Simulation summary

Crystal; Space group; Method; Result
rhombohedral RuNi; R-3m; HSE06 hybrid DFT; "electronic density of states near the Fermi level (within about 0.2 eV) 0.699 states/eV per atom; mean carrier speed at the Fermi energy 6.478 10⁵ m/s"
monoclinic Mg2Cd3Se2S3; Cm; DFT (PBEsol); calculated E_gap 1.41 eV